Computed values

compound & symmetry & system & method & remark & result \\
\hline
ZrSiO4 & I41/amd & Al on Si's site next to interstitial H, charge -1, spin 1/2, about C1 symmetry, nucleus: Si with 4 O at 1.62 to 1.63 Å, 2.98 Å from the atom with the most spin & DD-PBE0 on HSE06 geometries & this charge is never the stable one & atomic spin population (Voronoi partitioning) 0.000 electrons \\
vanadium aluminum carbide & P6₃/mmc & substitutional Mn impurity at the C site & r²SCAN & not checked against measurements & heat of solution of manganese (references: bulk Mn, diamond-phase carbon) 5.45 eV \\
monoclinic HfO2 & P21/c & Si on Hf's site next to W on Hf's site, charge -2, spin 1, about C1 symmetry, nucleus: Si with 3 O at 1.67 to 1.70 Å, part of the defect, 3.66 Å from the atom with the most spin & r2SCAN on HSE06 geometries & may be spin-contaminated; the isotropic part lacks core polarization & isotropic hyperfine constant a(²⁹Si) 803 MHz; b(²⁹Si) (A∥ = a + 2b) 29.8 MHz \\
otherwise H-covered Si(110) & - & band of the umbrella of CH3 bonded to Si (one mode per cell) at the reacting site after the step SiH3CH3(g) → SiH3* + CH3* (at two bonded surface atoms (bare Si and bare Si)), 1.3 nm² cell & GGA-PBEsol & not checked against measurements; the product may have lower forms; rough, from few k-points & in-plane infrared intensity I_x + I_y per cell 4.3 km/mol \\
(CH3)3CNH2 on NH-precovered Ru(0001) (7.9 NH/nm²) & - & 1.02 nm² cell & optB88-vdW//rev-vdW-DF2 & the same calculation in rev-vdW-DF2 missed its lab check on clean surfaces; the layer rearranges into a higher form than its reference, and a lower one may exist & adsorption energy E_ads (negative = bound) -0.85 eV; ΔE_ads relative to the clean surface (positive = weaker adsorption) 0.64 eV \\
reaction Ta((CH3)3CN)(N(CH3)2)3(NH3)* → Ta((CH3)3CN)(N(CH3)2)2(NH3)* + N(CH3)2* on N-terminated ε-TaN(10-11) & - & - & rev-vdW-DF2 & this method puts whole depositions too far uphill; a pose with a barely broken bond is lower & surface reaction energy ΔE, each adsorbate in its own cell -2.25 eV \\
(101) surface of α-cristobalite SiO2 with 4.9 Q³ silanols per nm² & - & reaction O-Sn(iPr)(NMe2)2* + NH3 → O-Sn(iPr)(NH2)(NMe2)* + HNMe2 (co-reactant's ligand exchange; following O-H* + Sn(iPr)(NMe2)3 → O-Sn(iPr)(NMe2)2* + HNMe2; the grafted Sn is bonded to one O of the surface), 1.63 nm² cell & HSE06-D3(BJ)//r2SCAN+rVV10 & the saddle covers only part of the step & calculated thin-slab band gap including surface states at the transition state 3.83 eV \\
the reaction cyclo[CCCH2CHCCHCH2CH]* → cyclo[CCCHCH2CHCCHCH]* + H* on Pt(111) & - & - & harmonic transition-state theory on r2SCAN+rVV10//rev-vdW-DF2 & the same calculation in rev-vdW-DF2 missed its lab check on barriers & log10 of the forward rate coefficient in s⁻¹ at 200 °C 3.2; log10 of the forward rate coefficient in s⁻¹ at 300 °C 5.0; log10 of the forward rate coefficient in s⁻¹ at 400 °C 6.3; base-10 logarithm of the per-site reverse rate constant in s⁻¹ at 300 °C and unit coverages 3.3 \\